Calculated properties

N replacing O, plus added H, near the interface of an amorphous HfO2 layer on amorphous In2O3, 0.6 angstroms inside the In2O3 (amorphous) from interface 1
functional: HSE06
remark: one site in one model; the passivant doesn't stay bonded at the defect; its depth differs with its charge; this method missed its lab check
a_iso (14N, atom with the most spin, q = +5): 16.7 MHz

extra O atom at an interstitial site near the SiO2/Si3N4 interface, 1.4 Å from interface 2 in a-Si3N4, bonded to 2 Si for q = +2 and to 2 Si for q = -2
functional: HSE06
remark: one site in one model; its depth differs with its charge; this method missed its lab check
a_iso (14N, atom with the most spin, q = +1): 21.2 MHz

N replacing O, plus added H, near the interface of an amorphous Al2O3 layer on amorphous InGaZnO4, 2.7 angstroms inside the InGaZnO4 (amorphous) from interface 2
functional: HSE06
remark: one site in one model; the passivant doesn't stay bonded at the defect; this method missed its lab check
a_iso (14N, atom with the most spin, q = +5): 40.8 MHz

a Ga vacancy with added H near the interface of Al2SiO5 on GaN(0001), 3.5 Å into the GaN from interface 1, the Ga face, (0001), of GaN against Al2SiO5
functional: HSE06
remark: one site in one model; the defect moves or rebonds away from this site; this method missed its lab check
a_iso (14N, atom with the most spin, q = +3): 39.2 MHz

an O vacancy with added NH near the interface of amorphous Al2O3 on amorphous In3GaZn2O8, 0.4 Å into the amorphous In3GaZn2O8 from interface 1
functional: HSE06
remark: one site in one model; the passivant doesn't stay bonded at the defect; its depth differs with its charge; this method missed its lab check
a_iso (14N, atom with the most spin, q = +4): 24.7 MHz

N_O defect near the interface between amorphous Al2O3 and the amorphous InGa3Zn2O8 beneath it, a-InGa3Zn2O8 side, 0.2 Å from interface 1, local coordination 1 Al + 1 Ga + 1 Zn
functional: HSE06
remark: one site in one model; this method missed its lab check
a_iso (14N, atom with the most spin, q = +4): 18.6 MHz

N_O defect near the interface between amorphous Al2O3 and the amorphous InGaZn4O7 beneath it, site with 2 Al and 2 Zn neighbors in amorphous Al2O3, 0.0 Å away from interface 1
functional: HSE06
remark: one site in one model; this method missed its lab check
a_iso (14N, atom with the most spin, q = 0): 26.0 MHz

N_O defect near the interface between amorphous HfO2 and the amorphous SiO2 beneath it, a-HfO2 side, 1.3 Å from interface 1, site with 3 Hf nearest neighbors
functional: HSE06
remark: one site in one model; this method missed its lab check
a_iso (14N, atom with the most spin, q = 0): 20.2 MHz

Al vacancy near the interface of a Si3N4 layer on the polar faces of Al0.25Ga0.75N, 1.4 Å into the Al0.25Ga0.75N from interface 2 (N-face (000-1) Al0.25Ga0.75N against Si3N4), site bonded to 4 N
functional: HSE06
remark: one site in one model; this method missed its lab check
a_iso (14N, atom with the most spin, q = -2): 41.1 MHz

Ga-site vacancy with 2 H atoms added, near the interface of Al2O3 on (0001) GaN, Al2O3/GaN interface 1, gallium-polar (0001) orientation of the GaN, 3.4 Å into the GaN
functional: HSE06
remark: one site in one model; this method missed its lab check
a_iso (14N, atom with the most spin, q = +4): 14.7 MHz

dangling bond on a Si atom bonded to three N, with F added, near the interface of Si3N4 on the polar orientations of GaN, depth 1.0 Å in a-Si3N4 from interface 2 with the N face (000-1) of GaN
functional: HSE06
remark: one site in one model; this method missed its lab check
a_iso (14N, atom with the most spin, q = +1): 29.3 MHz

N on O's site with added H near the interface of amorphous Al2O3 on ZnO(11-20), 2.3 Å from interface 1 on the ZnO side
functional: HSE06
remark: one site in one model; the passivant doesn't stay bonded at the defect; this method missed its lab check
a_iso (14N, atom with the most spin, q = +1): 28.5 MHz